First-principles data

- Sn8LiRb4TeBr19 (space group P1): HSEsol density 4.64 g/cm³
- Bi2Sn2Sr (space group R-3m): r²SCAN density 7.15 g/cm³, energy above competing phases 62 meV/atom, states at Fermi level 0.04 per eV per atom
- ordered Cd0.5Zn0.5Sb0.5As0.5 (space group P2_1/c): r²SCAN density 6.44 g/cm³, energy above competing phases 46 meV/atom, cohesive energy 2.11 eV/atom
- Al2ScYO6 (space group P-3m1): r²SCAN density 4.28 g/cm³, cohesive energy 6.75 eV/atom
- Nb3V2O6 (space group P63/mcm): r²SCAN+U density 6.48 g/cm³, energy above competing phases 121 meV/atom, states at Fermi level 0.39 per eV per atom
- MgTe9 (space group C2): r²SCAN+rVV10 density 5.93 g/cm³, energy above competing phases 32 meV/atom, cohesive energy 2.62 eV/atom
- SrCs3SiS4I (space group P2_1): r²SCAN density 3.56 g/cm³, energy above competing phases 73 meV/atom, cohesive energy 3.74 eV/atom
- In4AuTe2 (space group P-3m1): r²SCAN+rVV10 density 7.23 g/cm³, energy above competing phases 145 meV/atom, cohesive energy 3.00 eV/atom, states at Fermi level 0.39 per eV per atom
- CuLa6Sb2 (space group Imm2), without spin polarization: r²SCAN density 6.73 g/cm³, cohesive energy 4.34 eV/atom, states at Fermi level 1.038 per eV per atom
- ordered In0.5Al0.5O (space group Pna2_1): r²SCAN density 4.99 g/cm³, cohesive energy 5.17 eV/atom
- MnCrSi4 (space group P2): r²SCAN density 5.25 g/cm³, cohesive energy 4.42 eV/atom
- VAgTl2O4 (space group C2/c): r²SCAN+U density 6.41 g/cm³, energy above competing phases 47 meV/atom